First-principles data

formula; system; functional; remark; result
TiN(001)/a-HfO₂/TiN(001) stack; "added F atom (bonded to 1 Ti at 2.03 Å and 2 Hf at 2.10 to 2.24 Å; 1.7 Å into the amorphous HfO2 from the electrode's outer plane) at interstitial F (1.7 Å into the amorphous HfO2 from the electrode's outer plane) in a stack"; PBEsol ΔSCF on r²SCAN geometries; "atoms' shifts narrowly missed their lab check; one small model of the interface; the stack has a lower, rebuilt form; includes a wider rearrangement of the stack; atoms move off their sites; the oxide's binding energies are probably too high"; F 1s core-electron binding energy (CEBE) from the Fermi level, with one-line calibration to experiment 686.24 eV
fluorinated monoclinic HfO2(-111), with 18.3 F per nm²; "surface F atom (bonded to 2 Hf; 1.4 Å below the adsorbate-free surface's top heavy atom) beside intact adsorbed Sn(NMe2)4, coverage 0.76 per nm²"; PBEsol ΔSCF on r²SCAN+rVV10 geometries; "its lab check passed, but had no case like this; the surface is metastable, as it has a lower form; a bond of the surface opens"; binding energy Eb of the fluorine 1s level with respect to the vacuum level of the surface without adsorbates (calibrated to one measured line) 692.90 eV
(101)-oriented α-cristobalite SiO₂ with 4.9 × 10¹⁴ surface F atoms/cm²; "surface F atom (bonded to Si, and to Hf of the adsorbate; level with the adsorbate-free surface's top heavy atom) beside intact adsorbed Hf(NEtMe)4, surface coverage 0.61 nm⁻²"; PBEsol ΔSCF on r²SCAN+rVV10 geometries; its lab check passed, but had no case like this; binding energy Eb of the fluorine 1s level with respect to the vacuum level of the surface without adsorbates (calibrated to one measured line) 691.63 eV
clean m-ZrO₂(1̄11); "F atom (bonded to W, and to Zr of the surface; one of 3 alike) of intact adsorbed WF6, surface coverage 0.75 nm⁻²"; r²SCAN ΔSCF on r²SCAN+rVV10 geometries; "its lab check passed, but had no case like this; at best metastable, as a reacted form is lower"; binding energy Eb of the fluorine 1s level with respect to the vacuum level of the surface without adsorbates (calibrated to one measured line) 690.90 eV
monolayer WSe₂ capped with amorphous HfO₂; "added F atom (bonded to 2 W at 2.10 to 2.11 Å with an angle of 100°; 2.1 Å into the monolayer WSe2 from the interface) at a Se vacancy with added 2 F (charge -1; spin moment 1 μB; 1.3 Å into the monolayer WSe2 from the interface) in a stack"; r²SCAN ΔSCF on HSE06+D3(BJ) geometries; "atoms' shifts narrowly missed their lab check; one small model of the interface; the mean of any spin-split line"; F 1s binding energy referenced to the valence band maximum of monolayer WSe₂, single-line calibrated 684.30 eV
Al₂O₃/Ge(001) stack; "added F atom (bonded to 1 Ge at 1.77 Å; 0.8 Å into the amorphous Al2O3 from the interface) at a Ge dangling bond (backed by three Ge) with added F (charge 0; 0.4 Å into the amorphous Al2O3 from the interface) in a stack"; HSE06 ΔSCF; "atoms' shifts narrowly missed their lab check; one small model of the interface; the defect has rebonded away from its first site"; F 1s BE (vs. Ge VBM, calibrated to one measured peak) 683.43 eV
Si(100)-(2×1) with the dangling bond of every dimer atom saturated by one F; "surface F atom (bonded to Ta of the adsorbate; 0.9 Å above the adsorbate-free surface's top heavy atom) beside reacted Ta(NMe2)5 (split into C8H24FN4Ta (with F from the slab, with no bond to the surface) and C2H6N (on Si)), surface coverage 0.85 nm⁻²"; PBEsol ΔSCF on r²SCAN+rVV10 geometries; "its lab check passed, but had no case like this; other products may be lower"; binding energy Eb of the fluorine 1s level with respect to the vacuum level of the surface without adsorbates (calibrated to one measured line) 689.73 eV
clean MgO(100); "F atom (bonded to Mg of the surface; one of 2 alike) of reacted NF3 (split into FN (on Mg and O) and 2 × F (on Mg)), surface coverage 0.71 nm⁻²"; HSE06 ΔSCF on r²SCAN+rVV10 geometries; "its lab check passed, but had no case like this; other products may be lower; less sure, as electrons probably drifted into a level that the hole pulls down"; binding energy Eb of the fluorine 1s level with respect to the vacuum level of the surface without adsorbates (calibrated to one measured line) 686.74 eV
amorphous Al₂O₃ with 7.2 F atoms/nm²; "surface F atom (bonded to 2 Al; 0.1 Å above the adsorbate-free surface's top heavy atom) beside reacted CF2 (split into CF (on Al and O) and F (on Al)), surface coverage 0.90 nm⁻²"; PBEsol ΔSCF on r²SCAN+rVV10 geometries; "its lab check passed, but had no case like this; one small patch, and a learned potential made the glass; the surface is metastable, as it has a lower form; other products may be lower"; binding energy Eb of the fluorine 1s level with respect to the vacuum level of the surface without adsorbates (calibrated to one measured line) 692.89 eV
TaN(001)–amorphous Al₂O₃–TaN(001) junction with O added at an areal density of 4.8 nm⁻²; "added F atom (bonded to 1 Al at 1.71 Å and 1 Ta at 2.18 Å with an angle of 141°; 2.0 Å into the amorphous Al2O3 from the electrode's outer plane) at interstitial F (2.0 Å into the amorphous Al2O3 from the electrode's outer plane) in a stack"; LAK ΔSCF on r²SCAN geometries; "atoms' shifts narrowly missed their lab check; one small model of the interface; the stack has a lower, rebuilt form; the oxide's binding energies are probably too high"; F 1s core-electron binding energy (CEBE) from the Fermi level, with one-line calibration to experiment 686.49 eV
bare Pnma-NiSi(010) (shortest cell edge along b); F atom (bonded to S, and to Ni of the surface) of intact adsorbed SF4, surface coverage 0.89 nm⁻²; r²SCAN ΔSCF on r²SCAN+rVV10 geometries; "its lab check passed, but had no case like this; the thin slab distorts; the surface is metastable, as it has a lower form; at best metastable, as a reacted form is lower"; EB(F 1s) (EF = 0, calibrated to one experimental line) 683.90 eV
Al₂O₃ layer on the (110) surface of In₀.₅Ga₀.₅As; "added F atom (bonded to 1 Al at 1.83 Å and 1 Ga at 2.02 Å with an angle of 147°; 0.3 Å into the amorphous Al2O3 from the interface) at a Ga dangling bond (backed by three As) with added F (charge 0; 0.6 Å into the In0.5Ga0.5As from the interface) in a stack"; PBEsol ΔSCF on HSE06 geometries; "atoms' shifts narrowly missed their lab check; one small model of the interface; the alloy is an ordered stand-in"; F 1s core-level energy below the In₀.₅Ga₀.₅As valence band maximum, with one-point calibration to experiment 685.52 eV
clean AlN(101̄0); "F atom (bonded to Al of the surface; one of 2 alike) of reacted XeF2 (split into Xe (on Al) and 2 × F (on Al)), surface coverage 1.08 nm⁻²"; r²SCAN ΔSCF on r²SCAN+rVV10 geometries; "its lab check passed, but had no case like this; other products may be lower"; binding energy Eb of the fluorine 1s level with respect to the vacuum level of the surface without adsorbates (calibrated to one measured line) 689.07 eV
orthorhombic Hf₀.₅Zr₀.₅O₂ film between (001)-oriented tungsten electrodes; "added F atom (bonded to 2 Hf at 2.17 to 2.24 Å and 1 W at 2.20 Å; 2.1 Å into the orthorhombic Hf0.5Zr0.5O2 from the electrode's outer plane that the polarization points towards) at F on O's site (2.1 Å into the orthorhombic Hf0.5Zr0.5O2 from the electrode's outer plane that the polarization points towards) in a stack"; r²SCAN ΔSCF; "atoms' shifts narrowly missed their lab check; one small model of the interface; the oxide's binding energies are probably too high"; F 1s core-electron binding energy (CEBE) from the Fermi level, with one-line calibration to experiment 686.25 eV
fluorinated ZnO(101̄0) (wurtzite) with F at 11.9 per nm²; F atom (bonded to 2 Zn of the surface) of reacted F2 (split into 2 × F (on Zn)), surface coverage 0.75 nm⁻²; PBEsol ΔSCF on r²SCAN+rVV10 geometries; "its lab check passed, but had no case like this; the surface is metastable, as it has a lower form; other products may be lower"; binding energy Eb of the fluorine 1s level with respect to the vacuum level of the surface without adsorbates (calibrated to one measured line) 691.21 eV
fluorinated (111) surface of cubic bixbyite In₂O₃ with 3.4 bridging F atoms per nm²; "surface F atom (bonded to Si of the adsorbate; 0.3 Å above the adsorbate-free surface's top heavy atom) beside reacted SiMe3Cl (split into C3H9FSi (with F from the slab, with no bond to the surface) and Cl (on In)), surface coverage 0.56 nm⁻²"; PBEsol ΔSCF on r²SCAN+rVV10 geometries; "its lab check passed, but had no case like this; other products may be lower"; binding energy Eb of the fluorine 1s level with respect to the vacuum level of the surface without adsorbates (calibrated to one measured line) 691.97 eV
SiO2 on Si0.75Ge0.25(110) strained to Si; "added F atom (bonded to 1 Si at 1.62 Å; 0.3 Å into the amorphous SiO2 from the interface) at a Si dangling bond (backed by three Si, a centre of the Pb family) with added F (charge 0; 0.3 Å into the Si0.75Ge0.25 from the interface) in a stack"; r²SCAN ΔSCF on HSE06 geometries; "atoms' shifts narrowly missed their lab check; one small model of the interface"; F 1s core-level energy below the Si₀.₇₅Ge₀.₂₅ valence band maximum, with one-point calibration to experiment 685.43 eV
amorphous InGaZnO₄ surface at a coverage of 6.9 OH per nm²; "F atom (in F4HMoO; bonded to Mo; accepting an H bond from O; one of 4 alike) of the adsorbed product of the step O-MoF5* + H2O → O-MoF4(OH)* + HF (earlier: MoF6 binds at O-H and loses F as HF), surface coverage 0.86 nm⁻²"; PBEsol ΔSCF on r²SCAN+rVV10 geometries; "its lab check passed, but had no case like this; one small patch, and a learned potential made the glass; the surface is metastable, as it has a lower form; the product may have lower forms"; binding energy Eb of the fluorine 1s level with respect to the vacuum level of the surface without adsorbates (calibrated to one measured line) 689.42 eV
clean TiN(100); F atom (bonded to Ti of the surface) of the adsorbed product of the step WF6 → WF5* + F*, surface coverage 0.86 nm⁻²; RPBE ΔSCF on r²SCAN+rVV10 geometries; "its lab check passed, but had no case like this; the program warned about the relaxation's electronic state; the product may have lower forms"; EB(F 1s) (EF = 0, calibrated to one experimental line) 683.86 eV
orthorhombic Hf₀.₅Zr₀.₅O₂ thin film between (111)-oriented TiN electrodes, with 5.6 additional oxygen atoms per square nanometer; "added F atom (bonded to 6 Ti at 2.19 to 2.45 Å; 1.0 Å into the electrode from the electrode's outer plane that the polarization points towards) at F on N's site (1.0 Å into the electrode from the electrode's outer plane that the polarization points towards) in a stack"; PBEsol ΔSCF on r²SCAN geometries; "atoms' shifts narrowly missed their lab check; one small model of the interface; the oxide has a head-to-head domain wall"; F 1s core-electron binding energy (CEBE) from the Fermi level, with one-line calibration to experiment 686.85 eV
HfO2/SiO2 on Si0.75Ge0.25(001) strained to Si; "added F atom (bonded to 2 Si at 1.78 to 1.81 Å with an angle of 157°; at the Si0.75Ge0.25/SiO2 interface at the channel's upper face) at an O vacancy with added F (charge +1; at the Si0.75Ge0.25/SiO2 interface at the channel's upper face) in a stack"; HSE06 ΔSCF; "atoms' shifts narrowly missed their lab check; one small model of the interface; the alloy is an ordered stand-in"; F 1s core-level energy below the Si₀.₇₅Ge₀.₂₅ valence band maximum, with one-point calibration to experiment 687.70 eV
bare Si₀.₅Ge₀.₅(100) slab with surface dimers buckled in a p(2 × 2) pattern; "F atom (bonded to Si of the surface; F-surface Si 1.62 Å) of reacted XeF2 (split into Xe (with no bond to the surface) and 2 × F (on Si)), surface coverage 0.82 nm⁻²"; HSE06 ΔSCF on r²SCAN+rVV10 geometries; "its lab check passed, but had no case like this; one random arrangement of the alloy; other products may be lower"; binding energy Eb of the fluorine 1s level with respect to the vacuum level of the surface without adsorbates (calibrated to one measured line) 689.91 eV
TiN(001)–amorphous ZrO₂–TiN(001) junction with O added at an areal density of 5.2 nm⁻²; "added F atom (bonded to 1 Ti at 2.10 Å and 2 Zr at 2.24 to 2.29 Å; 1.9 Å into the amorphous ZrO2 from the electrode's outer plane) at F on O's site (1.9 Å into the amorphous ZrO2 from the electrode's outer plane) in a stack"; LAK ΔSCF on r²SCAN geometries; "atoms' shifts narrowly missed their lab check; one small model of the interface; the oxide's binding energies are probably too high"; F 1s core-electron binding energy (CEBE) from the Fermi level, with one-line calibration to experiment 685.94 eV